crystal; space group; case; method; calculated bandgap [eV]
(1 0 0)-oriented tetragonal UCuPO surface; #129; 3.7 Å film; GGA-PBEsol; 0.00